crystal	space group	system	method	remark	result
tetragonal Ca6N2PSb	#123	-	GGA-PBEsol	-	conduction-band effective mass 0.20 mₑ
PbSb2O6	R3	-	SevenNet-l3i5 (machine-learned potential)	-	lowest Γ-point phonon frequency excluding acoustic modes (imaginary reported as negative) 28.72 cm^-1
trigonal Al2B3GaN6	#156	-	r²SCAN	doubtful	conduction-band effective mass 0.59 mₑ
Ni2VSb	Fm-3m	-	PET-OMat-S (machine-learned potential)	-	V/N 14.0 Å³ per atom
orthorhombic Ru-Ni-Al compound Ru2NiAl3	#65	-	GGA-PBEsol	-	first-shell Ru bond distance (max.) 3.019 Å
SnSi4Ge5	Cm	+4.5% uniaxial strain along [001]	GFN1-xTB (tight binding)	-	calculated smallest direct gap 0.541 eV
CSiO4	P21	-	LDA+U	-	conduction-band effective mass 0.59 mₑ
Os2P2NCl	Pc	-	GGA-PBE	-	calculated smallest direct gap 0.437 eV